First-principles data

cubic MgTb2S4 (space group No. 227) was studied in DFT-r2SCAN, where its V/N equals 24.9 Å³ per atom.
Within DFT-r2SCAN, orthorhombic In3GdO6 (space group No. 29) is found to have a formation energy of -2.28 eV atom⁻¹.
Within DFT-r2SCAN, monoclinic Ir2CuO5 (space group No. 4) is found to have a formation energy of -0.83 eV atom⁻¹.
triclinic AuV2Ge (space group No. 2) was studied in DFT-r2SCAN, where its mass density equals 10.32 g/cm3, its decomposition energy (negative if stable) equals 42 meV per atom, its cohesive energy equals 4.44 eV atom⁻¹ and its density of states at the Fermi level equals 0.42 per eV per atom.